gadolinium lanthanum oxide GdLa2O3, (10-10) surface slab, ca. 9 Å thick, in the ordered crystal's own setting
functional: r2SCAN
magnetization M: 1.2 μ_B/atom

RuFeIr3, (001) film, about 10 Å thick (on the ordered crystal's own axes), with Co for the outermost Ir
functional: r2SCAN
remark: doubtful
computed energy gap: 0.0 eV

ytterbium chromium silicide YbCr2Si2 (space group #139), substitutional Lu impurity at the Yb site, substitution level 1/5
functional: optB86b-vdW
remark: 4f moments left out
average DOS within approximately ±0.4 eV of the Fermi level: 0.881 states/eV per atom
spin polarization P close to the Fermi level: 16.31 %
net spin magnetisation per cell: 2.274 μB
highest spin magnetic moment among all atomic sites: 0.237 μB

gold indium antimonide Au3In2Sb (space group #63), (010)-oriented surface, 7.4 Å thick
functional: PET-OMat-S (machine-learned potential)
surface energy per unit area: 0.4 J/m2

HgZn2S2Se (space group R3m), (11-20) surface, 9.8 Å film
functional: LDA
remark: doubtful: it includes the strain energy of another functional's geometry
surface energy per unit area: 0.3 J/m2

Hf2ZnC (space group R-3m)
functional: r2SCAN
average volume per atom: 16 Å³/atom

(100)-oriented GaCu2AsSe4 surface (space group #121), 11.4 Å thick
functional: r2SCAN
surface energy per unit area: 0.5 J/m2

Y3NiAl3 intermetallic (space group #2), substitutional Au impurity at the Ni site, substitution level 1/4
functional: HSE06
ΔE_sub: -1.0 eV

(001)-oriented orthorhombic YLaO3 surface (space group #62), 11.7 Å thick
functional: HISS
computed energy gap: 4.8 eV

zirconium tungsten molybdenum sulfide ZrWMoS6 (space group #8)
functional: HSE06+D3
a: 12.59 Å
cell length b: 3.262 Å
unit-cell edge length c: 9.787 Å
crystal density: 5.395 g/cm³
mean nearest-neighbour (NN) spacing: 2.409 Å
angle β between the conventional lattice vectors a and c: 120.4 deg

V5Pd intermetallic (space group #12), (100)-oriented surface, 17.7 Å thick
functional: HSE06
workfunction: 4.0 eV

cesium potassium rhodium fluoride Cs2KRhF6 (space group #225), (110)-oriented surface, 6.4 Å thick
functional: r²SCAN+SOC
remark: doubtful: it includes the strain energy of another functional's geometry
surface energy per unit area: 0.4 J/m2

Ge6Si9Sb (space group #12), well-separated dopants
functional: r2SCAN
remark: doubtful
pair interaction energy E_int (negative values indicate attraction): 0.059 eV

SrIrRh2Ga4 intermetallic (space group #166), substitutional Na impurity at the Sr site, substitution level 1/4
functional: r2SCAN
average DOS within approximately ±0.4 eV of the Fermi level: 0.348 states/eV per atom

PtPd6Au2 (space group C2/m), (100) surface, 12.5 Å film
functional: PBEsol
surface energy per unit area: 1.8 J/m2

α-Pd3Nb, substitutional Y impurity at the Nb site, substitution level 1/9
functional: HSE06
average DOS within approximately ±0.4 eV of the Fermi level: 0.325 states/eV per atom

Sr2CdO3 (space group P-3m1)
functional: HSE06
heat of formation: -2.2 eV per atom

yttrium ruthenium silicide YRuSi (space group #62), (010)-oriented surface, 4.3 Å thick
functional: PBEsol
average DOS within approximately ±0.2 eV of the Fermi level: 0.611 states/eV per atom

CaMg2Pd9 intermetallic (space group #123), neutral Ca on the Pd site (site 2 of 4), simulation box of 24 atoms
functional: r2SCAN
average DOS within approximately ±0.4 eV of the Fermi level: 0.627 states/eV per atom

MoPt5 intermetallic (space group #65)
functional: TM
average DOS within approximately ±0.2 eV of the Fermi level: 1.107 states/eV per atom

Zr6GeSb2 (space group #157), neutral Sb vacancy, relative to the pure elements, supercell of 27 atoms
functional: r2SCAN
defect formation enthalpy ΔHf: 4.4 eV

1T-TiS2, substitutional Pt impurity at the Ti site, substitution level 1/9
functional: r2SCAN
computed largest gap near EF: 0.341 eV
computed HOMO-LUMO gap: 0.341 eV
experimental value: undoped TiS2 (1T, P-3m1): band gap = 0.17 eV

Ni9Hf4Ti5 intermetallic (space group #157)
functional: SCAN
magnetization M: 0.1 μ_B/atom

potassium cadmium tin sulfide K2CdSnS4 (space group #82), (100)-oriented surface, 18.1 Å thick
functional: HSE06
surface energy per unit area: 0.2 J/m2